{"formula": "GeMn4Sn3Sr4", "sg": "I4mm", "xc": "r²SCAN", "remark": "not the ground state", "N(E) within ~0.4 eV of EF [states/eV per atom]": 0.417, "spin polarization around the Fermi energy [%]": -19.59, "highest spin moment of any atom [Bohr magnetons]": 4.305}
{"formula": "GeN2Ti3", "sg": "P63/mmc", "xc": "rev-vdW-DF2", "N(E) within ~0.4 eV of EF [states/eV per atom]": 0.467}